First-principles data

crystal; case; theory; remark; lowest empty level of the top half of the slab, measured from vacuum [eV]
β-Si3N4(10-10) (clean starting surface, Cl(ads) surface density 4.5 nm⁻²); 1.32 nm² cell; HSE06//r²SCAN+rVV10; a rebuilt layer, which a real surface needn't reach; -5.12
initially pristine α-Al2O3(0001) after substitution of 2 F for each of 10.2 O atoms per nm²; 1.37 nm² cell; r²SCAN+rVV10; a rebuilt layer, which a real surface needn't reach; -2.72